DFT results

Hf1 O4 Zr1 (Cmmm), point defect Pt$_\text{i}$ by r2SCAN with HSE06 band edges (remark: a lower state may be missing; such peaks were too low in GaN) -> luminescence peak if a centre of charge +1 captures an electron radiatively 1.30 eV
Al1 In1 P2 (P$\bar{4}$m2), point defect Sn$_\text{P}$ by r2SCAN with HSE06 band edges (remark: such peaks were too low in GaN; this method missed its lab check on levels) -> luminescence peak if a centre of charge 0 captures an electron radiatively 1.01 eV